Simulation summary

[r2SCAN+rVV10] phenol adsorbed on bare Ir(111), coverage 0.98 per nm², intact: shortest bond length between an C atom of the adsorbate and an Ir atom of the surface = 2.17 Å, largest change in carbon-carbon bond length on adsorption = 0.094 Å, largest change in O-H bond length on adsorption = 0.011 Å